Simulation summary

formula; symmetry; system; functional; WF [eV]; measured
Mg3Ir2P2 (40-1) surface; C2/m; -; r2SCAN; 3.5; -
Li10BaMg2 (110) surface; Fmmm; -; r2SCAN; 2.9; -
Zr5N6 (10-1) surface; C2/m; -; r2SCAN; 2.6; -
HfN (10-12) surface; P63/mmc; -; r2SCAN; 3.6; HfN (Fm-3m): work function 3.7 eV
NaZn4Sb3 (0001) surface; P63/mmc; -; PBEsol; 2.0; -
Mg5Cd6 (021) surface; Cmmm; -; r2SCAN; 3.7; -
Pt3Si2 (110) surface; Cmcm; -; r2SCAN; 5.0; -
MgNiIn4 (112) surface; Cmcm; spin-restricted; r2SCAN+rVV10; 4.1; -